BaZn₂In₉ (P6/mmm, No. 191) by DFT (r2SCAN) → average QTAIM atomic volume of Ba 32.7 Å³, average QTAIM atomic volume of Zn 17.3 Å³, average QTAIM atomic volume of In 28.3 Å³
Cu2Au8Sn (Cmmm) by DFT (r2SCAN) → average QTAIM atomic volume of Cu 11.0 Å³, average QTAIM atomic volume of Au 19.3 Å³, average QTAIM atomic volume of Sn 15.8 Å³
C₂₈H₂₈Cl₂Sn₂ (P1̄, No. 2) by r²SCAN+rVV10 → average QTAIM atomic volume of Sn 18.3 Å³, average QTAIM atomic volume of C 11.8 Å³, average QTAIM atomic volume of H 6.7 Å³, average QTAIM atomic volume of Cl 33.4 Å³
Rh₂Pd₃Pt₂ (P1̄, No. 2) by DFT (r2SCAN) → average QTAIM atomic volume of Rh 14.2 Å³, average QTAIM atomic volume of Pd 14.2 Å³, average QTAIM atomic volume of Pt 16.3 Å³